Simulation summary

* hexagonal tungsten monocarbide (P-6m2, no. 187), suspended (0001)-oriented film, 1.28 nm in thickness,, 9 atomic layers, W-terminated on both sides, ordered Cl adlayer of 6.8 atoms/nm² on the top surface, T = 300 K, transport along [11-20], projected onto atomic spheres: DFT-r2SCAN (remark: the adsorbed atoms are so close that they probably repel and overlap) proportion of the total ballistic conductance G_bal in the chlorine adlayer 1.1 %, fraction of the ballistic conductance carried by layer 1 from the top (W) 26.7 %, fraction of the ballistic conductance carried by layer 2 from the top (C) 1.0 %, fraction of the ballistic conductance carried by layer 3 from the top (W) 12.9 %, fraction of the ballistic conductance carried by layer 4 from the top (C) 0.2 %, fraction of the ballistic conductance carried by layer 5 from the top (W) 13.3 %